HSE06 run on orthorhombic W₂Ti₃V₃Si₈ (Pmm2), substitutional molybdenum impurity at the tungsten site (next to 6 Si, 2 Ti and 4 W), 1 out of 4 finished: substitution energy = -0.42 eV
SG4 run on tetragonal TaPd (P4/nmm), substitutional yttrium impurity at the palladium site, 1 out of 16 finished: substitution energy = 2.41 eV
r2SCAN+SOC run on tetragonal TaMo (I4/mmm), substitutional zirconium impurity at the tantalum site (8-fold site), 1 out of 16 (remark: doubtful: it includes the strain energy of another functional's geometry) finished: substitution energy = 0.69 eV
PBEsol run on triclinic Pt₃Ge₂Si₂ (P-1), substitutional antimony impurity at the germanium site, 1 out of 10 finished: substitution energy = 0.45 eV
HSE06 run on monoclinic Cd₂Zn₃SSe₄ (C2), substitutional lithium impurity at the zinc site (next to 1 S and 3 Se), 1 out of 9 (remark: doubtful: it includes the strain energy of another functional's geometry) finished: substitution energy = 0.86 eV
HSE06 run on Al7P6As (Imm2), Mg substituting for Al (site 1 of 4), 1 in 14 (remark: doubtful: it includes the strain energy of another functional's geometry) finished: substitution energy = 1.68 eV
LDA run on 6H-BaFeO₃ (P6₃/mmc), substitutional iridium impurity at the iron site (site 1 of 2), 1 out of 6 (remark: doubtful: it includes the strain energy of another functional's geometry) finished: substitution energy = 3.48 eV
PBEsol run on tetragonal yttrium orthoniobate, substitutional manganese impurity at the niobium site, 1 out of 10 finished: substitution energy = 4.98 eV
rVV10 run on 1T-niobium(IV) selenide, substitutional rhenium impurity at the niobium site, 1 out of 9 finished: substitution energy = 1.48 eV
LDA run on cubic yttrium(III) oxide, substitutional gold impurity at the yttrium site (site 1 of 2), 1 out of 16 (remark: doubtful: it includes the strain energy of another functional's geometry) finished: substitution energy = 10.81 eV
r2SCAN+SOC run on SrCaInN (Cmcm), Mg substituting for Ca, 1 in 8 (remark: doubtful: it includes the strain energy of another functional's geometry) finished: substitution energy = 0.45 eV
HSE06 run on orthorhombic WMo₃Se₄Te₄ (Pmm2), substitutional tantalum impurity at the molybdenum site (site 3 of 3), 1 out of 6 (remark: doubtful: it includes the strain energy of another functional's geometry) finished: substitution energy = -0.16 eV
HSE06 run on BaHfP2O8 (C2/m), Ge substituting for P, 1 in 6 finished: substitution energy = 5.41 eV
LDA run on tetragonal AgIn₅S₄Se₄ (P-42m), substitutional phosphorus impurity at the selenium site, 1 out of 8 (remark: doubtful: it includes the strain energy of another functional's geometry) finished: substitution energy = 1.41 eV
SevenNet-l3i5 (machine-learned potential) run on trigonal Ga₄Te₃S (P-3m1), substitutional zinc impurity at the gallium site (site 2 of 4), 1 out of 24 (remark: doubtful: it includes the strain energy of another functional's geometry) finished: substitution energy = 0.52 eV
optB88-vdW run on BaSrRu2O6 (I-42m), Bi substituting for Ru, 1 in 6 (remark: doubtful: it includes the strain energy of another functional's geometry) finished: substitution energy = 0.76 eV
PET-OMat-S (machine-learned potential) run on tetragonal Y₄SiSb₂ (I-42d), substitutional lead impurity at the antimony site, 1 out of 8 finished: substitution energy = 1.11 eV
BEEF-vdW run on CdZnO2 (P2), Ga substituting for Cd (site 2 of 2), 1 in 6 finished: substitution energy = -1.33 eV
LDA run on delta′-NbN (P63/mmc), Ba substituting for Nb, 1 in 24 (remark: doubtful: it includes the strain energy of another functional's geometry) finished: substitution energy = 5.25 eV
HSE06 run on gamma-tellurium(IV) oxide, substitutional beryllium impurity at the tellurium site, 1 out of 8 finished: substitution energy = -2.03 eV
r2SCAN+D3(BJ) run on ScInAl2N4 (P3m1), C substituting for N (site 1 of 8), 1 in 32 finished: substitution energy = 3.78 eV
LDA run on Sr2Cu3O5 (Cmmm), S substituting for O (site 2 of 3), 1 in 20 (remark: doubtful: it includes the strain energy of another functional's geometry) finished: substitution energy = 2.74 eV
vdW-DF2 run on 6R-tantalum(IV) selenide, substitutional silicon impurity at the selenium site (site 3 of 4), 1 out of 16 (remark: doubtful: it includes the strain energy of another functional's geometry) finished: substitution energy = 1.97 eV
r²SCAN run on Ag (elemental silver), lead substitutional, 1 out of 27 (remark: doubtful) finished: substitution energy = 0.31 eV
BEEF-vdW run on hexagonal Zr₅Ge₃ (P6₃/mcm), substitutional antimony impurity at the germanium site, 1 out of 12 (remark: doubtful: it includes the strain energy of another functional's geometry) finished: substitution energy = 0.43 eV
r²SCAN run on ScAsTe (P4/nmm), P substituting for As, 1 in 8 finished: substitution energy = 0.15 eV
r2SCAN+D4 run on chalcopyrite CuBS₂, substitutional oxygen impurity at the sulfur site, 1 out of 16 (remark: doubtful: it includes the strain energy of another functional's geometry) finished: substitution energy = -1.49 eV
LDA run on monoclinic Sr₂NbN₃ (C2/c), substitutional iridium impurity at the niobium site, 1 out of 4 (remark: doubtful: it includes the strain energy of another functional's geometry) finished: substitution energy = 5.03 eV
r²SCAN run on trigonal ZrNb₂CN₂ (P-3m1), substitutional lead impurity at the zirconium site, 1 out of 4 finished: substitution energy = 6.61 eV
r²SCAN run on beta-gallium(II) telluride, substitutional beryllium impurity at the gallium site, 1 out of 16 (remark: doubtful: it includes the strain energy of another functional's geometry) finished: substitution energy = 0.80 eV
SevenNet-l3i5 (machine-learned potential) run on monoclinic LaGa₃ (C2/m), substitutional tin impurity at the gallium site (site 3 of 3), 1 out of 24 finished: substitution energy = 0.48 eV
optB88-vdW run on tetragonal Mo₂RuAl₅ (P4/mmm), substitutional iron impurity at the ruthenium site, 1 out of 4 (remark: doubtful: it includes the strain energy of another functional's geometry) finished: substitution energy = -0.47 eV